First-principles data

With DFT-r2SCAN, we obtain for ordered HfAs0.75P0.25 (P-3m1, #164) a shear modulus of 79.2 GPa, a Young's modulus of 200 GPa, a Poisson ratio of 0.26, a density of 10.5 g/cm³, a hydrostatic bulk modulus of 139 GPa and a universal anisotropy index of 0.84.
Calculations on MgMnCo2C (P4/mmm) with DFT-r2SCAN yield an energy of formation of 0.02 eV/atom.
With r2SCAN shifted to the HSE06 gap+SOC, we obtain for PbMgCdCl6 (P-31c) a refractive index at 589 nm (across c) of 1.97 and a refractive index at 589 nm (along c) of 1.96.
Calculations on AgCa3Cu8 (R3m, #160) with DFT-r2SCAN (remark: metallic, and in good metals electrons carry most of the heat) yield a bulk over shear modulus of 3.22, a longitudinal sound speed of 4.27 km/s, a transverse sound speed of 2.00 km/s, a mean sound speed of 2.25 km/s, a Debye temperature of 266 K and a minimum lattice thermal conductivity of 0.72 W/(m K).
With r2SCAN+rVV10, we obtain for AuIrTe2 (R-3m, #166) an electron density of states mass of 0.98 m_e, an effective density of conduction states at 300 K of 2.4e+19 per cm³, a distance to the next conduction band of 2.27 eV, a hole mass of 0.86 m_e, a hole density of states mass of 2.3 m_e and an effective density of valence states at 300 K of 8.7e+19 per cm³.
With DFT-r2SCAN, we obtain for PbPd2Y2 (P4/mbm, #127) a plasma frequency of 4.27 eV, a rms Fermi velocity of 5.70 ×10⁵ m/s, a resistivity times mean free path of 16.7 ×10⁻¹⁶ Ω m², a lowest plasma frequency of 3.63 eV, a highest plasma frequency of 5.31 eV and a resistivity times mean free path along best axis of 12.1 ×10⁻¹⁶ Ω m².
With DFT-r2SCAN, we obtain for AlSc3Zn3 (Imm2, #44) an elastic constant (C44) of 71.6 GPa, an elastic constant (C55) of 40.9 GPa and an elastic constant (C66) of 70.8 GPa.
With r2SCAN+U shifted to the HSE06 gap, we obtain for Br4INaU (C2/m, #12) a refractive index at 589 nm (at 9° from a) of 1.77, a refractive index at 589 nm (along b) of 1.82 and a refractive index at 589 nm (nearly perpendicular to the ab plane) of 1.85.
With r2SCAN+U, we obtain for Cu2MgO8P2 (P1, #1) an energy of formation of -2.16 eV/atom.
With r2SCAN+rVV10, we obtain for As2BaPt (P2/m, #10) an elastic constant (C11) of 94.2 GPa, an elastic constant (C12) of 61.4 GPa, an elastic constant (C13) of 42.3 GPa, an elastic constant (C22) of 194 GPa, an elastic constant (C23) of 39.7 GPa and an elastic constant (C33) of 77.5 GPa.
With DFT-r2SCAN, we obtain for Al2Ir3Ti3 (R3m, #160) an electrons per atom (filled shells, Ti 3d) of 2.9, a band centre from the valence band top (filled shells, Ti 3d) of -2.52 eV, an electrons per atom (filled shells, Ir 5d) of 8.0, a band centre from the valence band top (filled shells, Ir 5d) of -3.80 eV, an electrons per atom (filled shells, Al 3p) of 2.4 and a band centre from the valence band top (filled shells, Al 3p) of -4.15 eV.
With r2SCAN+rVV10, we obtain for La4S4Y (I4/m, #87) a theoretical band gap of 0.00 eV.
With DFT-r2SCAN, we obtain for GaIrNi (C2/m, #12) an elastic constant (C46) of -0.1 GPa.
With DFT-r2SCAN, we obtain for Ag6AuZn5 (Immm, #71) (remark: metallic, and in good metals electrons carry most of the heat) a bulk over shear modulus of 4.52, a longitudinal sound speed of 3.73 km/s, a transverse sound speed of 1.54 km/s, a mean sound speed of 1.75 km/s, a Debye temperature of 207 K and a minimum lattice thermal conductivity of 0.60 W/(m K).
Calculations on CoCr2Ru (Pmmm, #47) with DFT-r2SCAN yield an interband ε2 (3 eV) of 23 and an interband ε2 (5 eV) of 10.
With DFT-r2SCAN, we obtain for Zr2Ir3Si5 (Ibam) a mean Bader charge (Zr) of 1.73 e, a mean Bader charge (Ir) of -2.59 e and a mean Bader charge (Si) of 0.86 e.